Calculated properties

DFT-r2SCAN predicts that an AsSr2(100) slab (I4/mmm) (thickness t = 9.5 Å) has a mean distance to the nearest neighbour of 3.162 Å, a distance between the film's outermost nuclei of 9.427 Å and a shortest distance between two atoms of 2.981 Å.
DFT (LDA) gives Mn substituting for Ge in ZrGeO4 (I41/a) (1 in 4) a calculated widest gap near the Fermi level of 0.939 eV and a calculated gap between filled and empty levels of 0.939 eV.
rVV10 gives Cd substituting for Au in AuSb2S2 (P-1) (1 in 6) a density of states within about 0.4 eV of the Fermi level of 0.256 states/eV per atom.
DFT-r2SCAN predicts that an AlCaF6(001) slab (Fm-3m) (thickness t = 4.0 Å) has a mean distance to the nearest neighbour of 1.853 Å, a distance between the film's outermost nuclei of 3.543 Å and a shortest distance between two atoms of 1.771 Å.
SG4 gives a Li_i[0] center in C2Ge2Si3Sn (Fmm2) (vs. pure elements, 32 atoms/cell) (remark: doubtful: it includes the strain energy of another functional's geometry) a formation energy of -0.3 eV.
DFT-r2SCAN gives a Ga3Ge2IrMg3(10-10) slab (P-62m) (thickness t = 17.7 Å) a mean distance to the nearest neighbour of 2.610 Å, a distance between the film's outermost nuclei of 16.03 Å and a shortest distance between two atoms of 2.533 Å.
DFT-r2SCAN gives CGe4 (P-1) a density of states within about 0.4 eV of the Fermi level of 0.054 states/eV per atom.
MACE-MPA-0+D3(BJ) (machine-learned potential) gives Mo4S4Se6W (Cm) a lowest optical phonon at the zone centre (negative if imaginary) of 50.58 cm⁻¹.